Calculated properties

a free-standing (011) film of 10 cation layers cut from monoclinic (P21/c) HfO2, bare by one-shot HSE06 on r2SCAN+rVV10 orbitals and geometries (remark: not checked against measurements; the k-mesh can miss a band edge) => ionisation energy (mean of both faces) 7.10 eV, electron affinity (mean of both faces) 1.60 eV, theoretical band gap (counting any surface states) 5.5 eV
Pca2_1 ZrO2 (010) slab in vacuum (6 cation layers), polar axis c, with 2 HF taken up on each face per 27 Å² cell by r2SCAN+rVV10 (remark: the same calculation in HSE06 missed its lab check; sensitive to the arrangement of H; the k-mesh can miss a band edge) => ionisation energy (from the bulk band edge, face with the higher vacuum level) 7.28 eV, ionisation energy (from the bulk band edge, face with the lower vacuum level) 7.13 eV
T-phase (P42/nmc) Hf0.5Zr0.5O2 (110) film with 6 layers of metal ions and vacuum on both sides, indexed on a 3.6 × 3.6 × 5.2 Å cell, Hf and Zr in alternate planes, at -1.5% biaxial strain, bare by one-shot HSE06 on r2SCAN+rVV10 orbitals and geometries (remark: this method missed its lab check; it may have no barrier to the lower form; only metastable; the k-mesh can miss a band edge) => ionisation energy (from the bulk band edge, mean of both faces) 8.95 eV